DFT results

GGA-PBEsol run on α-cristobalite SiO2(101) with a single-silanol density of 4.9 nm⁻², band of the Si-O stretch of OH bonded to Si (mixed with the motion of the slab's own bonds; bend of OH bonded to Si; the higher in wavenumber of 2 such; 6 modes per cell) at the reacting site after the step O-SiMe3* + BCl3 → O-BCl2* + SiMe3Cl (earlier: SiMe3(NMe2) binds at O-H and loses NMe2 as HNMe2), 1.6 nm² cell (remark: not checked against measurements; the product may have lower forms; rough, from few k-points) finished: sum of the two in-plane components of the infrared intensity per cell = 350 km/mol